With r2SCAN, we obtain for Hf3Co2Cu3 in P31m a DOS within ~0.4 eV of E_F of 0.716 states/eV per atom.
Calculations on a neutral P vacancy (V_P) in Ru3P2 in P-3m1 (30-atom cell) with r2SCAN yield a DOS within ~0.4 eV of E_F of 0.605 states/eV per atom.
With PBEsol, we obtain for a neutral Zn vacancy in AgZn2GaO4 in I-42m (32-atom cell) a DOS within ~0.4 eV of E_F of 0.286 states/eV per atom.
With r2SCAN, we obtain for a neutral Hf vacancy (V_Hf) (site 4 of 6) in Hf6NbC4N3 in Cm (42-atom cell) a DOS within ~0.4 eV of E_F of 0.242 states/eV per atom.
With r2SCAN+rVV10, we obtain for Nb substituting for Ti (site 3 of 3) in CrTi3TaC5 in R3m (1 in 12) a DOS within ~0.4 eV of E_F of 0.280 states/eV per atom, a near-E_F spin polarization of 34.82 %, a total magnetization of the cell of 9.432 μ_B and a largest local spin magnetic moment μ_spin of 2.195 μ_B.
Calculations on neutral antisite Hf on the Cu sublattice (Hf_Cu) in HfTiNi2Cu2Ga2 in P-4m2 (32-atom cell) with mBEEF yield a DOS within ~0.4 eV of E_F of 0.428 states/eV per atom.
With r2SCAN, we obtain for Ca2BiAs in P4/mmm a DOS within ~0.4 eV of E_F of 0.396 states/eV per atom.
With rVV10, we obtain for a Ta substitutional on Hf (Ta_Hf) (site 1 of 3) in Hf3VS8 in P2/m (1 in 6) a DOS within ~0.4 eV of E_F of 0.384 states/eV per atom, a near-E_F spin polarization of 59.51 %, a total magnetization of the cell of 2.334 μ_B and a largest local spin magnetic moment μ_spin of 1.152 μ_B.